Computed values

Calculations on N substituting for O (site 3 of 3) in TlVO3 [Pbcm] (1 in 24) with GGA-PBEsol yield an energy of substitution of 4.79 eV.
With r²SCAN, we obtain for Sc3In4GaBAl3N12 [P3, No. 143] an average volume per atom of 12.6 Å3/atom.
Calculations on the (010) face of YIn2Cu3O6 [C2/m, No. 12] (10.1 Å film) with MACE-MPA-0 (machine-learned potential) yield a surface energy σ of 0.77 J m⁻².
Calculations on N replacing O (next to 3 Cu and 1 Zn) in CuZnO2 [P3m1, No. 156] (1 in 18) with LDA yield a near-Fermi-level density of states (DOS, window half-width ≈ 0.4 eV) of 0.698 states/eV per atom.
With r²SCAN, we obtain for the (100) face of AgNiIn [I4mm, No. 107] (4.7 Å film) (remark: doubtful) a near-Fermi-level density of states (DOS, window half-width ≈ 0.2 eV) of 0.728 states/eV per atom.
Calculations on ordered PtS0.5Se1.5 [P2/m, No. 10] with LDA yield an average volume per atom of 19.2 Å3/atom.
With GGA-PBEsol, we obtain for Ag replacing Ir (site 2 of 2) in VIr3 [I4/mmm, No. 139] (1 in 24) a near-Fermi-level density of states (DOS, window half-width ≈ 0.4 eV) of 0.773 states/eV per atom.
With GGA-PBEsol, we obtain for the (11-20) face of TaSiC2 [P3m1, No. 156] (8.0 Å film) a near-Fermi-level density of states (DOS, window half-width ≈ 0.2 eV) of 0.250 states/eV per atom.